Computed values

## monolayer phosphorene on VN(100)
r²SCAN+rVV10 with HSE06 band edges results
remark: this method failed a lab check: a barrier's change between two contacts, against spectra
electron barrier height: 0.254 eV
hole barrier height: 1.26 eV

## In0.125Ga0.875As/In0.0625Al0.3125Ga0.625As on In0.125Al0.875As(001)
HSE06 + spin-orbit coupling results
conduction band offset Ec(In0.0625Al0.3125Ga0.625As) − Ec(In0.125Ga0.875As): 0.343 eV
valence band offset Ev(In0.125Ga0.875As) − Ev(In0.0625Al0.3125Ga0.625As): 0.175 eV
theoretical Eg(In0.125Ga0.875As): 1.02 eV
theoretical Eg(In0.0625Al0.3125Ga0.625As): 1.54 eV

## Ti2AlC(0001)/RbSmO2(0001) interface
r²SCAN+rVV10 results
remark: this method failed a lab check: work of separation
interfacial work of separation: 0.357 J m⁻²

## ZnSiAs2(110)/Ge(110) heterojunction
r²SCAN+rVV10 with HSE06 band edges results
valence band offset Ev(ZnSiAs2) − Ev(Ge): -0.795 eV
conduction band offset Ec(ZnSiAs2) − Ec(Ge): 0.228 eV

## CaTe(100)/HgCdTe2(001) [zincblende (100)] heterojunction
r²SCAN+rVV10 with HSE06 band edges results
valence band offset Ev(CaTe) − Ev(HgCdTe2): -0.218 eV
conduction band offset Ec(CaTe) − Ec(HgCdTe2): 1.37 eV

## Fm-3m Al(110) on Cmcm HfTe5(010)
r²SCAN+rVV10 results
interfacial work of separation: 0.452 J m⁻²
minimum interfacial distance: 2.69 Å
Φ(Al) − Φ(HfTe5): -0.426 eV

## SrBi2Ta2O9(100)/InGaP2(001) [zincblende (100)] heterojunction
r²SCAN+rVV10 with HSE06 band edges results
valence band offset Ev(SrBi2Ta2O9) − Ev(InGaP2): -2.69 eV
conduction band offset Ec(SrBi2Ta2O9) − Ec(InGaP2): -0.738 eV

## In0.5625Al0.4375As0.9375P0.0625–InxGa1−xAs (x = 0.625) heterointerface, pseudomorphic on In0.625Ga0.375As(001)
HSE06 + spin-orbit coupling results
conduction band offset Ec(In0.625Ga0.375As) − Ec(In0.5625Al0.4375As0.9375P0.0625): -0.537 eV
valence band offset Ev(In0.5625Al0.4375As0.9375P0.0625) − Ev(In0.625Ga0.375As): -0.226 eV
theoretical Eg(In0.5625Al0.4375As0.9375P0.0625): 1.28 eV
theoretical Eg(In0.625Ga0.375As): 0.520 eV

## MgPSe3(0001)/rhombohedral MoS2(0001) heterojunction
r²SCAN+rVV10 with HSE06 band edges results
valence band offset Ev(MgPSe3) − Ev(MoS2): -0.912 eV
conduction band offset Ec(MgPSe3) − Ec(MoS2): 0.680 eV

## CaI2(0001)/MoSe2(0001) heterojunction
r²SCAN+rVV10 with HSE06 band edges results
valence band offset Ev(CaI2) − Ev(MoSe2): -1.45 eV
conduction band offset Ec(CaI2) − Ec(MoSe2): 1.43 eV

## triclinic Cu27Ag13(001) (space group No. 1)
r²SCAN results
γ_surf: 1.3 J m⁻²

## Tl(10-11)/hexagonal Si3N4(10-10) interface
r²SCAN+rVV10 results
remark: this method failed a lab check: work of separation
interfacial work of separation: 1.27 J m⁻²

## AlxGa1−xN (x = 0.0625)–AlxGa1−xN (x = 0.5625) heterointerface, pseudomorphic on GaN(0001)
HSE06 + spin-orbit coupling results
conduction band offset Ec(Al0.5625Ga0.4375N) − Ec(Al0.0625Ga0.9375N): 0.582 eV
theoretical Eg(Al0.0625Ga0.9375N): 3.35 eV
theoretical Eg(Al0.5625Ga0.4375N): 4.22 eV

## Nb(110) on a BaZnF4(010) substrate
r²SCAN+rVV10 with HSE06 band edges results
remark: this method failed a lab check: a barrier's change between two metals on one substrate
electron barrier height: 0.705 eV
hole barrier height: 6.46 eV

## SrPd5(0001)/Ta2O5(100) interface
r²SCAN+rVV10 results
remark: this method failed a lab check: work of separation
interfacial work of separation: 1.41 J m⁻²

## ferroelectric orthorhombic ZrO2(210)/ZnO(11-20) interface
r²SCAN+rVV10 results
interfacial work of separation: 1.51 J m⁻²
minimum interfacial distance: 1.97 Å
dipole potential step across the interface: 0.303 eV

## Pm-3m TlBr(110) on Pm-3m BaSnO3(100), fit 3
r²SCAN+rVV10 with HSE06 band edges results
valence band offset Ev(TlBr) − Ev(BaSnO3): 1.19 eV
conduction band offset Ec(TlBr) − Ec(BaSnO3): 0.460 eV

## Cu(100) on a SrZnF4(001) substrate
r²SCAN+rVV10 with HSE06 band edges results
remark: this method failed a lab check: a barrier's change between two metals on one substrate
electron barrier height: 2.07 eV
hole barrier height: 5.58 eV

## AlInN2(100) [wurtzite (11-20)]/Si3Ge(110) [diamond structure (100)] heterojunction
r²SCAN+rVV10 with HSE06 band edges results
valence band offset Ev(AlInN2) − Ev(Si3Ge): -1.32 eV
conduction band offset Ec(AlInN2) − Ec(Si3Ge): 0.366 eV

## P4/mmm NbIr(101) on Cmcm ZrSi2(001), fit 3
r²SCAN+rVV10 results
interfacial work of separation: 3.87 J m⁻²
minimum interfacial distance: 2.34 Å
Φ(NbIr) − Φ(ZrSi2): 0.0959 eV

## R-3m Sr2NBr(0001) on F-43m GaAs(111)B, fit 2
r²SCAN+rVV10 results
interfacial work of separation: 0.391 J m⁻²
minimum interfacial distance: 2.61 Å
dipole potential step across the interface: -0.199 eV

## P63/mmc Ru(0001) on R-3m Bi2Te2S(0001)
r²SCAN+rVV10 results
remark: this method failed a lab check: work of separation
interfacial work of separation: 1.58 J m⁻²

## ZnS1−xSex (x = 0.9375)–ZnxMg1−xS (x = 0.9375) heterointerface, pseudomorphic on Zn0.4375Mg0.5625S(110)
HSE06 + spin-orbit coupling results
conduction band offset Ec(Zn0.9375Mg0.0625S) − Ec(ZnS0.0625Se0.9375): -0.0118 eV
valence band offset Ev(ZnS0.0625Se0.9375) − Ev(Zn0.9375Mg0.0625S): 0.732 eV
theoretical Eg(ZnS0.0625Se0.9375): 2.38 eV
theoretical Eg(Zn0.9375Mg0.0625S): 3.10 eV

## Pb2ZrTiO6(100) [perovskite (110)]/PbTe(110) heterojunction
r²SCAN+rVV10 with HSE06 band edges results
valence band offset Ev(Pb2ZrTiO6) − Ev(PbTe): -2.12 eV
conduction band offset Ec(Pb2ZrTiO6) − Ec(PbTe): 0.959 eV

## ML GeSe/RuAl(110) interface
r²SCAN+rVV10 with HSE06 band edges results
remark: the sheet didn't stay whole; this method failed a lab check: a barrier's change between two contacts, against spectra
electron barrier height: 0.888 eV
hole barrier height: 0.983 eV

## RbAgO(101)/BiTaO4(010) interface
r²SCAN+rVV10 results
interfacial work of separation: 0.904 J m⁻²
minimum interfacial distance: 2.13 Å
dipole potential step across the interface: -0.178 eV

## In(001)/IrO2(110) interface
r²SCAN+rVV10 results
interfacial work of separation: 2.36 J m⁻²
minimum interfacial distance: 2.19 Å
Φ(In) − Φ(IrO2): -2.16 eV

## Er3Si5/InAlP2(001)
r²SCAN results
specific interface energy γi: -0.165 J m⁻²

## tetragonal MgZn3Se4 (space group No. 121)
r²SCAN results
volume: 24 Å³/atom

## P21/c Pd7Se2(001) on F-43m SiGe(110)
r²SCAN+rVV10 results
minimum interfacial distance: 2.27 Å
dipole potential step across the interface: -0.0858 eV

## Cmcm YGe3(010) on Cmc21 Ca3Ti2O7(100)
r²SCAN+rVV10 with HSE06 band edges results
remark: this method failed a lab check: a barrier's change between two metals on one substrate
electron barrier height: 0.181 eV
hole barrier height: 3.85 eV

## F-43m BP(111)B on P42/nmc HfO2(101), fit 2
r²SCAN+rVV10 with HSE06 band edges results
valence band offset Ev(BP) − Ev(HfO2): 4.06 eV
conduction band offset Ec(BP) − Ec(HfO2): -0.293 eV